When 1T-NbSe₂ [P-3m1, trigonal] (+2.4% [11-20] uniaxial strain, lateral dimensions fixed) is calculated with r²SCAN+rVV10, the average DOS within approximately ±0.2 eV of the Fermi level is 0.637 states/eV per atom, the mean Fermi velocity ⟨vF⟩ is 4.308 10⁵ m/s, the ΔE vs. the undeformed cell is 5.085 meV/atom and the σ (uniaxial, tension positive) is 3.021 GPa.
When Ni3GeSe4 [Pc] is calculated with DFT (PBEsol), the mean atomic volume is 19.3 A^3/atom.